Computed values

Calculations on an oxygen divacancy in ordered Hf₀.₅Zr₀.₅O₂ (space group Pc) (on the O site with 2 Hf + 1 Zr neighbours at a mean 2.11 Å and the O site with 2 Hf + 2 Zr neighbours at a mean 2.19 Å, net spin 1 μB at charge +3 and 0 μB at charge +2, metastable configuration at charge +3) with DD-r2SCAN (remark: one charge is never the lowest (negative U); the pair isn't bound at some charges; the host also self-traps holes; such values missed their lab check) yield a full width at half maximum of the emission band at 0 K for hole capture at charge +2 of 0.50 eV.